First-principles data

Crystal & Case & Method & Remark & Harmonic frequency ω of the band's lowest-frequency mode [cm^-1] & Highest harmonic frequency in the band [cm^-1] \\
\hline
amorphous SiO2 with 4.1 OH per nm² & band of the antisymmetric deformation of CH3 bonded to Si (4 modes per cell) at the reacting site after the step O-H* + SiMe3Cl → O-SiMe2Cl* + CH4, 1.5 nm² cell & r2SCAN+rVV10 & such values missed their lab check in r2SCAN+rVV10; one small patch, and a learned potential made the glass; the product may have lower forms & 1426 & 1442 \\
β-Si3N4(0001) with surface densities of 6.0 nm⁻² for NH2 and 6.0 nm⁻² for NH & band of the antisymmetric deformation of CH3 bonded to O (6 modes per cell) at the reacting site after the step N-H* + Hf(OMe)4 → N-Hf(OMe)3* + MeOH, 1.5 nm² cell & r2SCAN+rVV10 & such values missed their lab check in r2SCAN+rVV10; the product may have lower forms & 1474 & 1495 \\